Simulation summary

Task: estimate the DFT-PBEsol result for the point defect Nb_{V} in CoMnSiV [F-43m, #216] (site fraction 1/8).
Answer: density of states within about 0.4 eV of the Fermi level 0.830 states/eV per atom, spin polarisation near the Fermi level 45.99 %, net spin moment of the cell 7.372 μB and largest spin moment on one atom 0.684 μB